CaCdBeSO4F4 (I-4m2, tetragonal) was studied in r2SCAN, where its E_f equals -2.70 eV per atom.

The (120) surface of Ac2Pd6Si (Pmmn) was studied in LDA, where its work function equals 3.99 eV.